Computed values

Compound  Space group  Case  Functional  Result  lab value
ScHf2Sb  Cmcm  -  DFT (PBEsol)  ρ_calc 9.77 g/cm^3; formation energy ΔEcp relative to the most competing phases -29 meV/atom; density of states at the Fermi level 0.84 per eV per atom  -
Ga₁₅RhGe₄Sb₈Te₄  Cm  -  r2SCANh  ρ_calc 5.58 g/cm^3; formation energy ΔEcp relative to the most competing phases 91 meV/atom  -
AlSrSiN₃  Cc  -  r2SCAN meta-GGA  ρ_calc 4.18 g/cm^3; formation energy ΔEcp relative to the most competing phases 5 meV/atom; atomisation energy per atom 5.54 eV atom⁻¹  AlSrSiN3 (orthorhombic, Cmc21): density 4.145 g/cm³ (calculated from X-ray cell)
Mn₇Ti₅  P3̄m1  spin-restricted  r2SCAN meta-GGA  ρ_calc 6.69 g/cm^3; atomisation energy per atom 3.82 eV atom⁻¹; density of states at the Fermi level 1.212 per eV per atom  -
Al₇₂La₂₃Sr  P6̄m2  -  r2SCAN meta-GGA  ρ_calc 4.02 g/cm^3; formation energy ΔEcp relative to the most competing phases 4 meV/atom; atomisation energy per atom 4.12 eV atom⁻¹; density of states at the Fermi level 0.34 per eV per atom  -
InPd₇Si₂  I4/mmm  -  r2SCAN meta-GGA  ρ_calc 9.79 g/cm^3; formation energy ΔEcp relative to the most competing phases 1 meV/atom; atomisation energy per atom 4.68 eV atom⁻¹; density of states at the Fermi level 0.29 per eV per atom  -
Mg2Al2Se5  P-3m1  -  r2SCAN+rVV10  ρ_calc 3.97 g/cm^3; formation energy ΔEcp relative to the most competing phases 18 meV/atom; atomisation energy per atom 3.94 eV atom⁻¹  -
Ga₂Ni₃Nd  P6̄2m  -  r2SCAN meta-GGA  ρ_calc 8.29 g/cm^3; formation energy ΔEcp relative to the most competing phases -10 meV/atom; density of states at the Fermi level 0.65 per eV per atom  -
Pd5Sn3  Cmmm  -  r2SCAN meta-GGA  ρ_calc 10.77 g/cm^3; formation energy ΔEcp relative to the most competing phases 65 meV/atom; atomisation energy per atom 4.24 eV atom⁻¹; density of states at the Fermi level 0.36 per eV per atom  -
NiPdTe  P4/nmm  -  r2SCAN meta-GGA  ρ_calc 9.59 g/cm^3; formation energy ΔEcp relative to the most competing phases 100 meV/atom; atomisation energy per atom 3.84 eV atom⁻¹; density of states at the Fermi level 0.73 per eV per atom  -
Co₂CrTi₃  Cmmm  spin-restricted  r2SCAN meta-GGA  ρ_calc 6.65 g/cm^3; atomisation energy per atom 4.67 eV atom⁻¹; density of states at the Fermi level 0.608 per eV per atom  -
Ga₂Th  P6/mmm  -  r2SCAN meta-GGA  ρ_calc 9.27 g/cm^3; formation energy ΔEcp relative to the most competing phases 6 meV/atom; atomisation energy per atom 4.61 eV atom⁻¹; density of states at the Fermi level 0.19 per eV per atom  -